| crystal | space group | theory | γ [mJ/(mol K²)] |
|---|---|---|---|
| RaMg | Pm-3m | PBEsol with the coupling to phonons | 4.24 |